According to r²SCAN, TiV2Si (Ama2) has a volume of 13.8 Å³/atom.
At the r2SCAN+rVV10 level, Li2HgSiTe4 (I-42m) (temperature: 300) shows a lattice thermal conductivity in its best direction at 300 K by the Boltzmann equation in r2SCAN of 1.59 W/(m K), a mean lattice thermal conductivity with one isotope of each element at 300 K by the Boltzmann equation in r2SCAN of 1.44 W/(m K), a share of the heat-carrying phonons' scattering that is by four-phonon collisions at 300 K by the Boltzmann equation in r2SCAN of 25.3 %, a free path beyond which half of the heat is carried at 300 K by the Boltzmann equation in r2SCAN of 12.1 nm, a lattice thermal conductivity along a at 300 K by the Boltzmann equation in r2SCAN of 1.59 W/(m K) and a lattice thermal conductivity along b at 300 K by the Boltzmann equation in r2SCAN of 1.59 W/(m K).